Calculated properties

a-InGaZnO4 model prepared by cooling at 270 K/ps, Ga atom (bonded to 4 O; 3.04 Å from the defect) at an O vacancy holding one H (charge -1; as H on metal; the missing O was bonded to 2 In and 1 Ga; nearest metals In at 1.8 Å, Ga at 2.1 Å, In at 2.4 Å, In at 3.5 Å and Ga at 3.5 Å) by DFT-r2SCAN (remark: such values missed their lab check; a learned potential made the glass; it may ionize in a larger cell; metals trap two of the electrons, and in HSE06 such forms are almost never as stable as charge +1; the sign means little, as η is near 1) -> gallium-71 quadrupolar coupling C_Q -15.1 MHz, EFG asymmetry parameter η 0.92
amorphous-phase Ga2O3, Ga atom (bonded to 4 O; 3.47 Å from the defect) at an O vacancy (charge 0; the missing O was bonded to 3 Ga; nearest metals Ga at 1.1 Å, Ga at 1.7 Å, Ga at 2.6 Å, Ga at 3.1 Å and Ga at 3.5 Å) by HSE06 on r2SCAN geometries (remark: such values missed their lab check; a learned potential made the glass) -> gallium-71 quadrupolar coupling C_Q 24.0 MHz
amorphous In-Ga-Zn-O (In:Ga:Zn = 2:3:1), Ga atom (bonded to 5 O; 3.41 Å from the defect) at interstitial H (charge -1; as H on metal; nearest metals Ga at 1.8 Å, In at 2.0 Å, Ga at 2.8 Å, Ga at 3.0 Å and Ga at 3.2 Å) by LAK on r2SCAN geometries (remark: such values missed their lab check; a learned potential made the glass; usually not the lowest form at this charge) -> gallium-71 quadrupolar coupling C_Q -11.2 MHz
non-crystalline Ga-Zn oxide of metal composition Ga:Zn = 1:1, Ga atom (bonded to 5 O at 1.91 to 2.01 Å), defect-free, quenched sample 2 by DFT-r2SCAN (remark: such values missed their lab check; a learned potential made the glass) -> gallium-71 quadrupolar coupling C_Q -20.5 MHz, EFG asymmetry parameter η 0.23
non-crystalline In-Ga oxide of metal composition In:Ga = 3:1, Ga atom (neighbours O at 1.80, 1.85 and 1.87 Å; H at 1.61 Å; nearest metal In at 3.02 Å; 1.61 Å from the defect) at an O vacancy holding two H (charge 0; as two H on metals; the missing O was bonded to 1 In and 2 Ga; nearest metals Ga at 1.8 Å, In at 2.2 Å, Ga at 2.5 Å, Ga at 2.9 Å and Ga at 3.5 Å) by LAK on r2SCAN geometries (remark: such values missed their lab check; a learned potential made the glass) -> gallium-71 quadrupolar coupling C_Q 14.0 MHz, EFG asymmetry parameter η 0.62
amorphous In-Ga-Zn-O (In:Ga:Zn = 1:3:2), Ga atom (bonded to 5 O at 1.84 to 1.99 Å), defect-free, quenched sample 3 by r2SCAN with semicore states (remark: such values missed their lab check; a learned potential made the glass; the sign means little, as η is near 1) -> gallium-71 quadrupolar coupling C_Q -7.5 MHz
non-crystalline In-Ga oxide of metal composition In:Ga = 1:1, Ga atom (bonded to 5 O; 3.60 Å from the defect) at interstitial H (charge -1; as a hydroxyl; nearest metals Ga at 2.6 Å, In at 2.6 Å, In at 2.6 Å, In at 2.7 Å and In at 3.2 Å) by LAK on r2SCAN geometries (remark: such values missed their lab check; a learned potential made the glass; it may ionize in a larger cell; metals trap two of the electrons, and in HSE06 such forms are almost never as stable as charge +1) -> gallium-71 quadrupolar coupling C_Q -21.0 MHz
amorphous In-Ga-Zn-O (In:Ga:Zn = 1:2:1), Ga atom (bonded to 4 O; to 5 O without the defect; 3.68 Å from the defect) at interstitial H (charge -1; as a hydroxyl; nearest metals Ga at 2.3 Å, Zn at 2.3 Å, In at 2.6 Å, Ga at 2.8 Å and Ga at 3.0 Å) by HSE06 on r2SCAN geometries (remark: such values missed their lab check; a learned potential made the glass; it may ionize in a larger cell; metals trap two of the electrons, and in HSE06 such forms are almost never as stable as charge +1) -> gallium-71 quadrupolar coupling C_Q 16.0 MHz
amorphous In-Ga-Zn-O (In:Ga:Zn = 3:1:1), Ga atom (bonded to 6 O at 1.86 to 2.16 Å), defect-free, quenched sample 1 by HSE06 on r2SCAN geometries (remark: such values missed their lab check; a learned potential made the glass) -> gallium-71 quadrupolar coupling C_Q -26.6 MHz
amorphous In-Ga-Zn oxide (In:Ga:Zn = 2:1:2), Ga atom (bonded to 4 O; 3.94 Å from the defect) at an O vacancy (charge 0; the missing O was bonded to 2 In and 2 Zn; nearest metals Zn at 1.6 Å, Zn at 1.7 Å, In at 1.9 Å, In at 2.6 Å and Ga at 3.4 Å) by LAK on r2SCAN geometries (remark: such values missed their lab check; a learned potential made the glass) -> gallium-71 quadrupolar coupling C_Q -9.0 MHz
amorphous In-Ga-Zn-O (In:Ga:Zn = 3:1:2), Ga atom (bonded to 4 O at 1.81 to 1.85 Å), defect-free, quenched sample 1 by HSE06 on r2SCAN geometries (remark: such values missed their lab check; a learned potential made the glass) -> gallium-71 quadrupolar coupling C_Q 20.9 MHz
amorphous In-Ga-Zn-O (In:Ga:Zn = 1:4:1), Ga atom (bonded to 4 O; 3.89 Å from the defect) at interstitial H (charge +1; as a hydroxyl; nearest metals Ga at 2.4 Å, Ga at 2.5 Å, Ga at 2.6 Å, Ga at 2.6 Å and In at 2.7 Å) by DFT-r2SCAN (remark: such values missed their lab check; a learned potential made the glass) -> gallium-71 quadrupolar coupling C_Q 24.2 MHz, EFG asymmetry parameter η 0.30
amorphous In-Ga-Zn-O (In:Ga:Zn = 4:2:3), Ga atom (bonded to 5 O; to 4 O without the defect; 3.45 Å from the defect) at an O vacancy holding one H (charge +1; as H on metal; the missing O was bonded to 2 In and 1 Zn; nearest metals In at 2.0 Å, Zn at 2.1 Å, In at 2.1 Å, Ga at 3.5 Å and In at 3.5 Å) by DFT-r2SCAN (remark: such values missed their lab check; a learned potential made the glass; the sign means little, as η is near 1) -> gallium-71 quadrupolar coupling C_Q 17.5 MHz, EFG asymmetry parameter η 0.91
amorphous In-Ga-Zn-O (In:Ga:Zn = 2:1:1), Ga atom (bonded to 4 O at 1.82 to 1.86 Å), defect-free, quenched sample 5 by HSE06 on r2SCAN geometries (remark: such values missed their lab check; a learned potential made the glass) -> gallium-71 quadrupolar coupling C_Q 19.5 MHz
non-crystalline Ga-Zn oxide of metal composition Ga:Zn = 5:1, Ga atom (neighbours O at 1.75, 1.78 and 1.82 Å; nearest metal Ga at 3.01 Å; 2.43 Å from the defect) at an O vacancy (charge +2; the missing O was bonded to 2 Ga and 2 Zn; nearest metals Ga at 2.2 Å, Ga at 2.4 Å, Zn at 2.5 Å, Zn at 2.7 Å and Ga at 3.0 Å) by HSE06 on r2SCAN geometries (remark: such values missed their lab check; a learned potential made the glass; includes a lasting rearrangement of the glass) -> gallium-71 quadrupolar coupling C_Q 61.6 MHz, EFG asymmetry parameter η 0.51
amorphous In-Ga-Zn-O (In:Ga:Zn = 1:1:2), Ga atom (bonded to 4 O; 3.16 Å from the defect) at interstitial H (charge +1; as a hydroxyl; nearest metals Ga at 2.4 Å, Zn at 2.6 Å, Zn at 2.8 Å, Ga at 2.8 Å and In at 3.0 Å) by HSE06 on r2SCAN geometries (remark: such values missed their lab check; a learned potential made the glass) -> gallium-71 quadrupolar coupling C_Q -19.0 MHz